First-principles data

compound	space group	method	shortest distance from Sn to its first shell of neighbours [Å]	longest distance from Sn to its first shell of neighbours [Å]
TiSnSe4	C2/m	rVV10	2.762	2.814